Within PBE, Cu4Zn2HfTiSe8 [C2] is found to have an atomic volume of 23.3 Å^3/atom.